Q: What does GGA-PBEsol give for Ti6GeTe2 (P-62m) (remark: the magnetic order is undecided)?
A: The net moment is 0.13 μB/atom.

Task: estimate the HSE result for KZn2(BO3)Cl2 (R32).
Answer: net moment 0.00 μB/atom

Q: What does GGA-PBE give for NiHfTe (P4/nmm)?
A: The net moment is 0.00 μB/atom.

Q: What does r²SCANh give for Ra2AlNbO6 (Fm-3m)?
A: The net moment is 0.00 μB/atom.

Q: What does r²SCAN+rVV10 give for RbNa2SbS4 (I-42m)?
A: The net moment is 0.00 μB/atom.

Task: estimate the r²SCAN+rVV10 result for RbTlAu2I4 (P2/m).
Answer: net moment 0.00 μB/atom

Task: estimate the r²SCAN+rVV10 result for RbBaBr3 (Pnma).
Answer: net moment 0.00 μB/atom

Q: What does r²SCAN+rVV10 give for Au2ReBr6 (C2/m)?
A: The net moment is 0.00 μB/atom.

Q: What does r²SCAN give for RbPbThF7 (P2_1/m)?
A: The net moment is 0.00 μB/atom.

Q: What does GGA-PBE give for AlTi4N3 MAX phase?
A: The net moment is 0.00 μB/atom.

Task: estimate the r²SCAN result for Ba3Ca3GaBi2 (P-62m).
Answer: net moment 0.11 μB/atom

Q: What does GGA-PBE give for SrPbO3 (Pnma)?
A: The net moment is 0.00 μB/atom.

Q: What does GGA-PBE give for RbICl (P-1)?
A: The net moment is 0.00 μB/atom.

Task: estimate the r²SCAN+D4 result for LaAcSeS2 (Pnma).
Answer: net moment 0.00 μB/atom

Q: What does r²SCAN give for UIrZn (P-62m)?
A: The net moment is 0.83 μB/atom.

Task: estimate the r²SCAN+D4 result for PtTeCl (P-1).
Answer: net moment 0.00 μB/atom

Q: What does r²SCAN give for GdIr4B5 (P-4)?
A: The net moment is 0.00 μB/atom.

Q: What does r²SCAN give for double perovskite NaLaMgTeO6?
A: The net moment is 0.00 μB/atom.

Task: estimate the GGA-PBE result for Cs4CdBiP (R3m).
Answer: net moment 0.00 μB/atom

Q: What does r²SCAN+rVV10 give for La2AlRhO6 (P2_1/c)?
A: The net moment is 0.00 μB/atom.

Task: estimate the r²SCAN result for LaPd3Pt2 (Amm2).
Answer: net moment 0.00 μB/atom

Task: estimate the GGA-PBE result for MnPt3Si (P4/nmm).
Answer: net moment 0.00 μB/atom

Task: estimate the r²SCAN result for Tc2OsC (P-6m2).
Answer: net moment 0.00 μB/atom

Q: What does GGA-PBE give for Li2AlCrS4 (P2/m)?
A: The net moment is 0.00 μB/atom.